| Formula | Space group | Case | Functional | Remark | Stretching force constant between B and O (the nearest O among the neighbors of B and of its starting site) [eV/Å²] | Stretching force constant between B and O (the 2nd to 3rd nearest O among the neighbors of B and of its starting site) [eV/Å²] | Stretching force constant between B and Zn (the nearest Zn among the neighbors of B and of its starting site) [eV/Å²] | Stretching force constant between B and Zn (the 2nd nearest Zn among the neighbors of B and of its starting site) [eV/Å²] | Stretching force constant between B and Zn (the 3rd to 4th nearest Zn among the neighbors of B and of its starting site) [eV/Å²] | Stretching force constant between B and Zn (the 5th nearest Zn among the neighbors of B and of its starting site) [eV/Å²] |
|---|---|---|---|---|---|---|---|---|---|---|
| wurtzite ZnO | P63mc | B on O's site, charge +3, B relaxed off the site, like an interstitial beside a vacancy | DFT (PBEsol) | from a small supercell, whose images affect the defect strongly; the force constants are rough | 22.3 | 18.8 | 5.0 | 1.9 | 1.8 | 0.6 |